Co-Ni-Fe compound CoNi₂Fe₃ (P3m1), Pt_Ni center (next to 2 Co, 9 Fe and 3 Ni), 16.7% Pt doping / DFT (PBE) / density of electronic states g(E) within roughly 0.4 eV on either side of the Fermi level 0.849 states/eV per atom / spin polarization near E_F -54.10 % / M_tot per cell 32.8 μ_B / maximum atom-resolved spin moment 2.813 μ_B
VInB2O6 (R-3), Sn substituting for V, 1 in 4 / DFT (PBE) / M_tot per cell 7.001 μ_B / maximum atom-resolved spin moment 2.113 μ_B
Ta-Mo-Co compound Ta₂MoCo (Fm3̄m), (110)-oriented surface, 4.5 Å thin film / DFT (LDA) / magnetic moment 0.00 μB/atom
Hf-Zr-Ni-Al compound Hf₂ZrNi₃Al₃ (Amm2) / DFT (PBEsol) / volume 15.3 Å^3/atom